## Ag2 F9 Hg1 K3 (No. 12)
HSE06 results
max. abs. magnetic moment per Ag atom (within atomic spheres): 0.59 μ_B
max. abs. magnetic moment per F atom (within atomic spheres): 0.10 μ_B

## Ni2 O9 Pu1 Sr3 (No. 164)
HSE06 results
max. abs. magnetic moment per Pu atom (within atomic spheres): 1.68 μ_B
max. abs. magnetic moment per Ni atom (within atomic spheres): 1.45 μ_B
max. abs. magnetic moment per O atom (within atomic spheres): 0.14 μ_B

## Br3 Ce2 Cl2 (No. 12)
HSE06 results
max. abs. magnetic moment per Ce atom (within atomic spheres): 1.23 μ_B

## Cu1 Fe1 O6 Sr2 (No. 225)
HSE06 results
max. abs. magnetic moment per Fe atom (within atomic spheres): 3.39 μ_B
max. abs. magnetic moment per O atom (within atomic spheres): 0.14 μ_B

## Ni1 O8 P2 Sr1 Zn1 (No. 2)
HSE06 results
max. abs. magnetic moment per Ni atom (within atomic spheres): 1.72 μ_B

## Ir1 Na2 O6 Sc1 (No. 87)
HSE06 results
max. abs. magnetic moment per Ir atom (within atomic spheres): 0.74 μ_B
max. abs. magnetic moment per O atom (within atomic spheres): 0.23 μ_B

## As1 Ni1 O5 Zn1 (No. 62)
HSE06 results
max. abs. magnetic moment per Ni atom (within atomic spheres): 1.00 μ_B
max. abs. magnetic moment per O atom (within atomic spheres): 0.15 μ_B

## Ag3HfCl8 (C222)
HSE06 results
max. abs. magnetic moment per Ag atom (within atomic spheres): 0.15 μ_B
max. abs. magnetic moment per Cl atom (within atomic spheres): 0.14 μ_B

## Cd1 K3 Np2 O9 (No. 164)
HSE06 results
max. abs. magnetic moment per Np atom (within atomic spheres): 0.98 μ_B

## Br6 Rb1 Sc2 (No. 12)
HSE06 results
max. abs. magnetic moment per Sc atom (within atomic spheres): 0.33 μ_B

## Ag1 Br4 V1 (No. 15)
HSE06 results
max. abs. magnetic moment per V atom (within atomic spheres): 1.87 μ_B

## Cu2O(PO4) (Pnnm)
HSE06 results
max. abs. magnetic moment per Cu atom (within atomic spheres): 0.73 μ_B
max. abs. magnetic moment per O atom (within atomic spheres): 0.12 μ_B